{"formula": "tetragonal NbNi", "sg": "P4/mmm", "xc": "r2SCAN", "density [g/cm^3]": 8.974, "average nearest-neighbor distance [Å]": 2.702, "length of lattice vector a [Å]": 2.717, "unit-cell parameter c [Å]": 3.801, "average distance from the Ni site to its 12 nearest neighbors [Å]": 2.707}
{"formula": "Pd3Ag2Pb", "sg": "Cmmm", "xc": "r2SCAN", "density [g/cm^3]": 12.02, "average nearest-neighbor distance [Å]": 2.806, "length of lattice vector a [Å]": 4.264, "unit cell dimension b [Å]": 12.54, "unit-cell parameter c [Å]": 3.836, "average distance from the Pb site to its 12 nearest neighbors [Å]": 2.913}
{"formula": "tetragonal FeNi3", "sg": "I4/mmm", "xc": "PBEsol", "remark": "not the ground state; doubtful", "density [g/cm^3]": 9.126, "average nearest-neighbor distance [Å]": 2.460, "length of lattice vector a [Å]": 3.487, "unit-cell parameter c [Å]": 6.940, "average distance from the Ni site to its 12 nearest neighbors [Å]": 2.462}
{"formula": "cubic Bi2Ta2O7", "sg": "Fd-3m", "xc": "r2SCAN", "density [g/cm^3]": 9.680, "average nearest-neighbor distance [Å]": 2.096, "length of lattice vector a [Å]": 10.70, "average distance from the Ta site to its 6 nearest neighbors [Å]": 2.014}
{"formula": "hexagonal Mn3Se4", "sg": "P6_3/m", "xc": "PBEsol", "density [g/cm^3]": 6.062, "average nearest-neighbor distance [Å]": 2.454, "length of lattice vector a [Å]": 9.272, "unit-cell parameter c [Å]": 3.537, "average distance from the Mn site to its 6 nearest neighbors [Å]": 2.478}
{"formula": "monoclinic Ba2Ir2Al7Cd", "sg": "P2/m", "xc": "r2SCAN", "density [g/cm^3]": 5.936, "average nearest-neighbor distance [Å]": 2.687, "length of lattice vector a [Å]": 7.914, "unit cell dimension b [Å]": 4.139, "unit-cell parameter c [Å]": 8.224, "β (conventional cell) [°]": 94.14}
{"formula": "orthorhombic Ce2YMn4Sn4", "sg": "Immm", "xc": "PBEsol", "density [g/cm^3]": 7.697, "average nearest-neighbor distance [Å]": 2.766, "length of lattice vector a [Å]": 4.498, "unit cell dimension b [Å]": 7.077, "unit-cell parameter c [Å]": 14.41, "average distance from the Ce site to its 17 nearest neighbors [Å]": 3.394}
{"formula": "rhombohedral COSe", "sg": "R3m", "xc": "HSE06+D3", "density [g/cm^3]": 2.312, "average nearest-neighbor distance [Å]": 1.340, "length of lattice vector a [Å]": 6.642, "unit-cell parameter c [Å]": 6.032, "average first-shell bond length around the Se site [Å]": 1.702}
{"formula": "orthorhombic CBrN", "sg": "Pmmn", "observed": "density = 2.01 g/cm³ (291 K)", "xc": "rVV10", "density [g/cm^3]": 2.745, "average nearest-neighbor distance [Å]": 1.380, "length of lattice vector a [Å]": 3.942, "unit cell dimension b [Å]": 5.685, "unit-cell parameter c [Å]": 5.717, "average first-shell bond length around the Br site [Å]": 1.806}
{"formula": "Cr2Co3Sn2", "sg": "R3m", "xc": "PBEsol", "density [g/cm^3]": 8.808, "average nearest-neighbor distance [Å]": 2.482, "length of lattice vector a [Å]": 4.126, "unit-cell parameter c [Å]": 19.88, "average first-shell bond length around the Cr site [Å]": 2.628}
{"formula": "tetragonal VTaGe", "sg": "I4/mmm", "xc": "r2SCAN", "density [g/cm^3]": 10.42, "average nearest-neighbor distance [Å]": 2.556, "length of lattice vector a [Å]": 3.778, "unit-cell parameter c [Å]": 13.61, "average distance from the V site to its 5 nearest neighbors [Å]": 2.646}
{"formula": "tetragonal SrPdAgAsSb", "sg": "P4/nmm", "xc": "r2SCAN", "density [g/cm^3]": 7.165, "average nearest-neighbor distance [Å]": 2.821, "length of lattice vector a [Å]": 4.710, "unit-cell parameter c [Å]": 10.42, "average distance from the Ag site to its 5 nearest neighbors [Å]": 2.662}
{"formula": "face-centered cubic Ag", "case": "+1.5% biaxial strain parallel to (110)", "observed": "unstrained Ag (cubic, Fm-3m): density = 10.49 g/cm³", "xc": "r2SCAN", "density [g/cm^3]": 10.20, "average nearest-neighbor distance [Å]": 2.863, "shortest Ag nearest-neighbour distance [Å]": 2.863, "maximum distance from Ag to its first-shell neighbors [Å]": 2.946, "ε⊥ (normal to the (110) plane) [%]": -1.371}
{"formula": "tetragonal Rb2ZnF2I2", "sg": "I4/mmm", "xc": "PBEsol", "density [g/cm^3]": 4.774, "average nearest-neighbor distance [Å]": 2.592, "length of lattice vector a [Å]": 4.712, "unit-cell parameter c [Å]": 16.55, "average distance from the Zn site to its 4 nearest neighbors [Å]": 2.356}
{"formula": "orthorhombic Ti2Rh2Co2ZnAl", "sg": "Fmm2", "xc": "r2SCAN", "density [g/cm^3]": 8.104, "average nearest-neighbor distance [Å]": 2.553, "length of lattice vector a [Å]": 8.466, "unit cell dimension b [Å]": 8.472, "unit-cell parameter c [Å]": 11.70}
{"formula": "tetragonal ZrGaMg2", "sg": "I4/mmm", "xc": "r2SCAN", "density [g/cm^3]": 4.258, "average nearest-neighbor distance [Å]": 2.854, "length of lattice vector a [Å]": 4.036, "unit-cell parameter c [Å]": 10.03, "average distance from the Mg site to its 12 nearest neighbors [Å]": 3.097}